DFT results

With PBEsol, we obtain for GaCu₄Pd₇ (10-10) [P-3m1] (11.0 Å film) a surface energy per unit area of 1.79 J/m².

Calculations on Al₂CuAg₂ (10-11) [R-3m] (4.9 Å film) with PBEsol (remark: doubtful: the reference from which the result counts may be unsound) yield a surface energy per unit area of 1.17 J/m².

With HSE06, we obtain for the (111) surface of Mg6Si2N [Fm-3m] (19.5 Å film) (remark: doubtful: it includes the strain energy of another functional's geometry) a surface energy per unit area of 0.73 J/m².

With PBEsol, we obtain for SrBa₂Sb₂ (10-11) [P-3m1] (12.3 Å film) a surface energy per unit area of 0.45 J/m².

With HSE06, we obtain for ZnCa₃ (100) [Pnma] (3.9 Å film) (remark: doubtful: it includes the strain energy of another functional's geometry) a surface energy per unit area of 0.55 J/m².

With LDA, we obtain for NaRb₂As (10-10) [P6₃/mmc] (9.3 Å film) (remark: doubtful: it includes the strain energy of another functional's geometry) a surface energy per unit area of 0.41 J/m².

Calculations on IrFe₄ (110) [I4/m] (9.1 Å film) with HSE06 (remark: doubtful: it includes the strain energy of another functional's geometry) yield a surface energy per unit area of 2.11 J/m².

Calculations on Al₅Mn₂Sc (100) [I4/mmm] (9.8 Å film) with r²SCAN yield a surface energy per unit area of 1.63 J/m².

Calculations on the (010) surface of WAs2 [C2/m] (8.2 Å film) with PET-MAD-S 1.6 (machine-learned potential) yield a surface energy per unit area of 1.57 J/m².

Calculations on the (101) surface of Hf5NbFe4 [P4/mmm] (12.2 Å film) with PBEsol yield a surface energy per unit area of 2.84 J/m².

With r2SCAN+rVV10, we obtain for the (010) surface of Ga2NP [Cm] (5.3 Å film) a surface energy per unit area of 1.03 J/m².

Calculations on NbTi (110) [I4/mmm] (8.2 Å film) with PBEsol yield a surface energy per unit area of 2.13 J/m².

With LDA, we obtain for SnIn₂TeO₈ (010) [Cmmm] (3.5 Å film) (remark: doubtful: it includes the strain energy of another functional's geometry) a surface energy per unit area of 0.89 J/m².

With HSE06, we obtain for the (100) surface of Cs2NbSeCl5 [I4mm] (7.3 Å film) a surface energy per unit area of 0.07 J/m².

Calculations on SnNiAuIn (010) [C2/m] (10.3 Å film) with vdW-DF-cx (remark: doubtful: it includes the strain energy of another functional's geometry) yield a surface energy per unit area of 1.27 J/m².

Calculations on Ti₄CO₅ (100) [C2/m] (6.1 Å film) with r²SCAN yield a surface energy per unit area of 0.83 J/m².